DFT results

According to RPBE//rev-vdW-DF2, HCOOH(ads) on PF3-precovered Ir(111) with a PF3 areal density of 2.9 × 10^14 cm⁻² (in-plane cell area 1.03 nm²) (remark: the same calculation in rev-vdW-DF2 missed its lab check on clean surfaces) has an Ead (negative = bound) of 0.02 eV and a coverage-induced change in adsorption energy from the clean surface (positive if weaker) of 0.08 eV.
At the PBE0-D3(BJ)//ωB97X-D3(BJ) level, the gas-phase oxidative addition Rh(acac)(CO) + HF → RhH(acac)F(CO) (acac: acetylacetonate) (remark: the same calculation in ωB97M-V missed its lab check on transition metals' reaction enthalpies; a species has a lower, rearranged form) shows a reaction enthalpy ΔHr (298 K) of -43.6 kJ mol⁻¹.
At the harmonic transition-state theory on r²SCAN+rVV10//rev-vdW-DF2 level, the reaction Si3H8* → SiH3SiH2* + SiH3* on Ni-terminated δ-Ni2Si(100) (axes b < a < c) precovered with 5.7 CO per nm² (in-plane cell area 1.05 nm²) (remark: the same calculation in rev-vdW-DF2 missed its lab check on clean surfaces' barriers; the barrier may be too high, as the path starts above the reactants' lowest state) shows a log10(sr) at 300 °C, with sr the reactive sticking coefficient without blocking by the layer of -0.5.
At the r²SCAN on HSE06 geometries level, La on Hf's site in HfO2 (space group Pca21) (charge +2, spin 3/2, about C1 symmetry, nucleus: O with 3 Hf at 2.08 to 2.30 Å and 1 O at 2.26 Å, 2.79 Å from the atom with the most spin) (remark: a lower, rearranged state exists; the ground state is unsure; the defect's images may have set the spin's place; the electron may be partly the host's own; in a test radical the isotropic part was over 25% off the all-electron value) shows an isotropic hyperfine parameter a for ¹⁷O of -24.5 MHz and an anisotropic part b of the ¹⁷O hyperfine interaction (A∥ = a_iso + 2b) of -24.7 MHz.
At the rev-vdW-DF2 level, the band of the bend of OH bonded to two Al (the highest in wavenumber of 3 such; 5 modes per cell) at the reacting site before the step Ru(dmbd)(CO)3 → Ru(dmbd)(CO)2* + CO (dmbd = 2,3-dimethylbutadiene) on hydroxylated α-Al2O3(0001) slab bearing 15.3 bridging OH per square nanometer of surface (in-plane cell area of 1.4 nm²) (remark: such values missed their lab check in r2SCAN+rVV10) shows a harmonic band position averaged over modes with intensities as weights of 929 cm⁻¹.
According to HSE06, substitutional Hf on the Si site near the Si(001) surface covered with HfO2 (8.1 Å into the Si from interface 2, the lower (001) face of Si against HfO2, at a site bonded to 4 Si) (remark: one site in one model; a metastable level; includes a wider rearrangement of the stack; its depth differs with its charge) has a Fermi energy relative to the Si VBM at which charge states +2 and +1 are equally stable of 0.15 eV, a trap depth below the Si conduction band, +2/+1 transition of 0.98 eV, a defect level (+2/+1) above EV of a-HfO2 of 2.92 eV and a depth of the (+2/+1) defect level below the conduction band edge of amorphous HfO2 of 2.63 eV.
At the rev-vdW-DF2 level, the band of the antisymmetric Hf-O stretch of O bonded to Hf and three Zn (mixed with the Zn-O stretch of O bonded to Hf and three Zn; one mode per cell) at the reacting site after the step HfCl4 → HfCl3* + Cl* on adsorbate-free wurtzite ZnO(10-10) (in-plane cell area of 1.3 nm²) (remark: not checked against measurements; the product may have lower forms; less sure, as it couples to atoms that were held) shows an IR intensity per cell from the dynamic dipole normal to the surface of 0.2 km/mol.
According to transition-state theory on r²SCAN+rVV10 with rev-vdW-DF2's prefactor, one Re adatom on pristine θ-TaN(0001) with Ta termination (remark: this method missed its lab check on barriers; the slab's magnetism may be an artefact) has a rate constant k_hop(25 °C) per path, easiest direction of 4.7e+06 s⁻¹, a rate constant k_hop(100 °C) per path, easiest direction of 6.3e+07 s⁻¹, a rate constant k_hop(250 °C) per path, easiest direction of 1.2e+09 s⁻¹ and a rate constant k_hop(400 °C) per path, easiest direction of 6.4e+09 s⁻¹.
According to transition-state theory with Eckart tunneling on ωB97M-V//ωB97X-D3(BJ), the gas-phase ligand exchange PtH(CH3)2Cp + BH3 → PtH2(CH3)Cp + BH2CH3 (remark: not checked against measurements; a lower saddle may exist) has a log10 of the reaction efficiency k/k_coll at 100 °C in the high-pressure limit of -14.5, a log10 of the reaction efficiency k/k_coll at 200 °C in the high-pressure limit of -12.4, a log10 of the reaction efficiency k/k_coll at 300 °C in the high-pressure limit of -11.1 and a log10 of the reaction efficiency k/k_coll at 400 °C in the high-pressure limit of -10.1.
At the r²SCAN + T-matrix and Boltzmann transport level, the As_i defect in cubic boron monophosphide (defect charge +1, carrier-phonon scattering not included) (remark: this method missed its lab check on dopants that give free carriers) shows a κL at 300 K with 1 × 10¹⁷ defects/cm³ of 465 W/m-K, a kL (300 K, defect conc. 1e18 cm⁻³) of 417 W/m-K, a lattice thermal conductivity at 300 K for a defect concentration of 1 × 10¹⁹ cm⁻³ of 274 W/m-K and a 300 K lattice thermal conductivity at a defect density of 1E20 cm-3 of 111 W/m-K.
At the LAK on r²SCAN geometries level, an In atom (bonded to 6 O; 3.86 Å from the defect) at an O vacancy with one H 2.4 Å away (charge -1; as H on metal; the missing O was bonded to 2 In, 1 Ga and 1 Zn; the metals nearest to the vacant site are In at 1.5 Å, In at 1.8 Å, Zn at 2.6 Å, Ga at 2.9 Å and Zn at 3.7 Å) in amorphous phase of In-Ga-Zn-O with 5:1:3 cation stoichiometry (remark: such values missed their lab check, which had only other elements; a learned potential made the glass; it may ionize in a larger cell; metals trap two of the electrons, and in HSE06 such forms are almost never as stable as charge +1) shows a ¹¹⁵In NQCC (C_Q) of -320 MHz.
According to HSE06 on r²SCAN+rVV10 geometries, Y:HfO2 in the antipolar Pbca phase, 6.25 cation% Y, with compensating V_O on 1.56% of O sites (film constrained in plane to the (111) net of the polar phase, biaxially strained by 0%, own lowest-energy orientation, alloy modeled by one Hf30Y2O63 SQS) (remark: not checked against measurements) has a relative energy (polar Pca2_1 film = 0) of -9.5 meV per formula unit.
At the DD-r²SCAN + one-dimensional multiphonon theory with HSE06 coupling level, the C_i defect in cubic gallium monoarsenide (spin magnetic moments of 1 and 2 μB in charge states +1 and 0, respectively, metastable in charge state +1) (remark: the spin is unsure; from an extrapolated curve; such values missed their lab check badly, and real capture can be far faster) shows a direct multiphonon-emission cross section for valence-band hole capture at 300 K, q = 0 of 8.4e-15 cm².
At the ωB97X-D3(BJ) level, the gas-phase reaction W(CH3)6 + N2H4 → W(NH2NH)(CH3)5 + CH4 shows an entropy of activation at 298 K and 1 bar (singlet pathway, from separated reactants) of -207.3 J/(mol K) and a change in zero-point energy on going from the free reactants to the singlet transition state of 6.1 kJ mol⁻¹.
At the HSE06 level, the (Mg_Si–Li_i) defect complex in alpha-quartz silicon(IV) oxide (space group #154) (charge 0, spin 1/2, about C1 symmetry, nucleus: O with 2 Si at 1.60 to 1.63 Å, 2.53 Å from the atom with the most spin) shows an integrated p spin density inside the atomic PAW sphere of 0.046 electrons.
According to RPBE//r²SCAN+rVV10, the removal of one surface atom as AuH2(g) on initially bare Au(100), after adsorbing 23.8 H per nm² (1.34 nm² cell) (remark: not checked against measurements; a rebuilt layer, which a real surface needn't reach; an upper bound) has an energy of removal at the most favourable site found, using surface ligands where any are needed of 1.56 eV.
According to harmonic transition-state theory on optB88-vdW//rev-vdW-DF2, the reaction Ti(CH3)Cl3* → Ti(CH3)Cl2* + Cl* on Si-terminated C54-TiSi2(111) precovered with 17.6 Ti per nm² (1.36 nm² cell) (remark: the same calculation in rev-vdW-DF2 missed its lab check on clean surfaces' barriers; the program warned about an electronic state; it may split as it lands; may be too fast, as any rise to the separated fragments isn't counted) has a log10 of the forward rate constant in s⁻¹ at 200 °C of 11.0, a log10 of the forward rate constant in s⁻¹ at 300 °C of 11.3 and a log10 of the forward rate constant in s⁻¹ at 400 °C of 11.6.
According to rev-vdW-DF2, N2H4(ads) on C6H6-precovered Mo(321) with a C6H6 areal density of 1.2 × 10^14 cm⁻² (in-plane cell area 1.67 nm²) (remark: this method missed its lab check on clean surfaces; the clean surface's cell may differ in width) has a coverage-induced change in adsorption energy from the clean surface (positive if weaker) of 0.13 eV.
According to HSE06-D3(BJ)//r²SCAN+rVV10, the etch step (*N)2(*NH)SiF + HF(g) + H2O(g) → (*N)(*NH)SiF2 + *NH + H2O(g) (HF breaking the Si-N back bond (to *N), with H2O as the proton's relay) on amorphous Si3N4 surface terminated with 4.3 NH2 and 4.3 NH per nm² (fourfold-coordinated Si, initially 1.61 Å from F and 1.70/1.78/1.82 Å from its N neighbors, 1.78 Å bond dissociates, 1.16 nm² simulation cell) (remark: not checked against measurements; one patch of a glass that a learned potential made; one site of one small amorphous model; the surface is metastable, as it has a lower form) has an E(slab with both reactants co-adsorbed) − E(slab) − ΣE(isolated molecules) of -1.60 eV.
According to RPBE-D3(0) on r²SCAN+rVV10 geometries, one Br atom on free-standing monolayer 1H-WS2 with two S vacancies, one in each face and as close as they can be (remark: r2SCAN+rVV10 missed the one such barrier measured; bonds of the sheet break open; new bonds form within the sheet; an electronic state is unsure; the atom probably desorbs more easily than it passes; partly strain, at r2SCAN+rVV10's lattice constant) has a barrier height for translocation through the sheet starting from where it lands of 4.87 eV.
According to r²SCAN+rVV10, MoSe2 (N = 5) in the AbA–CaC–BcB–CaC–AbA stacking order (stacking order: bottom → top, anions: uppercase) has a lattice constant (fixed at the monolayer value) of 3.302 Å, an electrostatic potential of the top vacuum region relative to the bottom one of 0.0 mV and an out-of-plane 2D polarization (positive upward) of 0.000 pC/m.
At the harmonic transition-state theory on optB88-vdW//rev-vdW-DF2 level, the loss of one H atom from adsorbed Ru(CH2CHCHCH2)(CO)3 to the Ru(0001) surface, leaving Ru(CH2CHCHCH)(CO)3* and H* (remark: the same calculation in rev-vdW-DF2 missed its lab check on barriers; a ligand is bound by another atom than usual) shows a log10 of the forward rate constant in s⁻¹ at 200 °C of 10.7, a log10 of the forward rate constant in s⁻¹ at 300 °C of 11.1, a log10 of the forward rate constant in s⁻¹ at 400 °C of 11.4 and a log10 of the reverse rate constant in s⁻¹ at 300 °C, per site at unit coverages of 7.7.
According to HISS, near-interface V_O, amorphous HfO2 on 1L WSe2 (interface 1, 6.3 Å into a-HfO2, site CN = 3 (Hf), εF at VBM of ML-WSe2, μ set by the O2 molecule) (remark: one site in one model; not checked against measurements) has a formation energy (q = +1) of 4.57 eV and a formation energy (q = 0) of 6.78 eV.
At the HISS level, an O vacancy with added H near the interface of amorphous HfO2 on amorphous SiO2 (2.7 Å into the amorphous HfO2 from interface 1) (remark: one site in one model; the passivant doesn't stay bonded at the defect; a nearby site is lower; a lower state of another sort isn't counted; the same calculation in HSE06 missed its lab check) shows a defect level (+3/+1) above EV of a-HfO2 of 3.26 eV.
At the transition-state theory with Eckart tunneling on ωB97M-V//ωB97X-D3(BJ) level, the oxidative addition of H2S to Ir(acac)(CO)2 to form IrH(acac)(SH)(CO)2 in the gas phase (acac: acetylacetonate) (remark: this method missed its lab check on rates; may be far slower at low pressure) shows a log10 of the high-pressure-limit rate constant (cm³ molecule⁻¹ s⁻¹) at 100 °C of -25.3, a log10 of the high-pressure-limit rate constant (cm³ molecule⁻¹ s⁻¹) at 200 °C of -22.8, a log10 of the high-pressure-limit rate constant (cm³ molecule⁻¹ s⁻¹) at 300 °C of -21.0 and a log10 of the high-pressure-limit rate constant (cm³ molecule⁻¹ s⁻¹) at 400 °C of -19.8.
At the r²SCAN level, an O atom (bonded to 2 In and 2 Ga at 1.94 to 2.46 Å) in amorphous phase of In-Ga-Zn-O with 3:2:1 cation stoichiometry (pristine, quenched model 3) (remark: such values missed their lab check; a learned potential made the glass) shows a nuclear quadrupole coupling constant C_Q of ¹⁷O of 4.92 MHz and an asymmetry parameter η of the electric field gradient tensor of 0.38.
At the LAK on r²SCAN geometries level, a Zn atom (bonded to 4 O; 3.87 Å from the defect) at interstitial H (charge +1; as a hydroxyl; nearest metals Zn at 2.5 Å, Zn at 2.5 Å, In at 2.6 Å, Zn at 2.9 Å and Zn at 2.9 Å) in amorphous oxide of In and Zn in the atomic ratio 1:1 (remark: such values missed their lab check; a learned potential made the glass) shows a C_Q (e²qQ/h) of ⁶⁷Zn of 26.7 MHz.
At the PBEsol on HSE06 geometries level, an O vacancy (charge +2; 0.5 Å into the amorphous SiO2 from the SiO2/HfO2 interface nearest the channel's upper face; nearest its centre are O at 1.5 Å, Si at 1.9 Å and O at 1.9 Å) in a stack of HfO2/SiO2 on Si(001) (remark: atoms' shifts narrowly missed their lab check; one small model of the interface; includes a wider rearrangement of the stack; the defect has rebonded away from its first site) shows an initial-state O 1s binding energy shift due to the defect, for a single atom 2.6 Å from the defect centre of 0.43 eV, an initial-state Si 2p binding energy shift due to the defect, for a single atom 2.9 Å from the defect centre of 0.67 eV, an initial-state Hf 4f binding energy shift due to the defect, for a single atom 2.9 Å from the defect centre of 0.76 eV, an initial-state O 1s core-level shift (CLS) in binding energy due to the defect for a single atom at 2.9 Å from its centre (lower in value of 2 inequivalent sites there) of 0.18 eV, an initial-state O 1s BE shift due to the defect for the atom with the higher of 2 distinct values 2.9 Å from its center of 0.27 eV and an initial-state O 1s binding energy shift due to the defect, for a single atom 3.2 Å from the defect centre of 0.15 eV.
At the r²SCAN+rVV10 level, a C atom (bonded to 2 C and F, and to W of the surface; one of 2 alike) of intact adsorbed hexafluorobutadiene on clean W(110) (θ = 0.88 nm⁻²) (remark: at best metastable, as a reacted form is lower) shows a shortest C–C bond length of 1.42 Å, a d_max(C–C) of 1.51 Å, a r(C-F) of 1.44 Å, a carbon–tungsten bond distance to the surface of 2.21 Å and a perpendicular height above the outermost heavy atom of the adsorbate-free substrate of 2.0 Å.
At the r²SCAN level, an O vacancy with added 2 H near the interface of amorphous ZrO2 on amorphous SiO2 (0.3 Å into the amorphous ZrO2 from interface 1) (remark: one site in one model; a metastable level in HSE06; the passivant doesn't stay bonded at the defect; the defect moves or rebonds away from this site; a nearby site is lower; a lower state of another sort isn't counted; an unsure charge correction; the same calculation in HSE06 missed its lab check) shows a defect level (+4/+3) above EV of a-ZrO2 of 2.99 eV.
At the BEEF-vdW on rescaled rev-vdW-DF2 geometries level, upward diffusion of subsurface fluorine at the Si/Ti-terminated (210) facet of TiSi (axes b < c < a, the most weakly bound atom of an adsorbed layer of 10.3 F atoms/nm² (10 per cell), with the others left on the surface, from its most stable site up to 2.15 Å deep to that on the surface) (remark: not checked against measurements; metastable, as a structure with a displaced host atom lies over 1 eV lower; not the effective barrier, as the route passes a lower minimum that would trap the atom) shows a saddle-point energy relative to the initial site, ZPE not included of 0.06 eV.
At the rev-vdW-DF2//r²SCAN+rVV10 level, HNMe2 adsorbed on Si(100)-(2×1), with one Br on each dimer atom (molecular adsorbate, areal density 0.85 nm⁻²) (remark: not checked against measurements) shows an energy of adsorption, negative when adsorption is favorable of -0.27 eV.